Calculated properties

At the r2SCAN+rVV10 level, the reaction O-H* + O-Ta(NMe2)4* → (O)2Ta(NMe2)3* + HNMe2 (later ligand exchange; following O-H* + Ta(NMe2)5 → O-Ta(NMe2)4* + HNMe2; the grafted Ta is bonded to one O of the surface) on α-cristobalite SiO2(101) with 4.9 single silanols per nm² (1.63 nm² cell) shows a product bond length r(Ta–O) for the newly formed bond of 1.99 Å.